First-principles data

compound, system, method, remark, HOMO level of the slab's upper half relative to vacuum [eV], vacuum-referenced CBM projected on the upper half of the slab [eV]
"hydroxylated α-Al2O3(1-102), with 4.1 terminal OH and 4.1 bridging OH per nm², after replacing 8.2 OH per nm² by Br", 1.22 nm² cell, r2SCAN+rVV10, "a rebuilt layer, which a real surface needn't reach; the starting surface has a lower form", -7.39, -2.75
"tetragonal SrTiO₃(001) with a SrO top layer, initially bare, after 5.0 HBr per nm² are adsorbed", surface unit cell of 1.21 nm², r2SCAN+rVV10, "a rebuilt layer, which a real surface needn't reach", -6.66, -4.29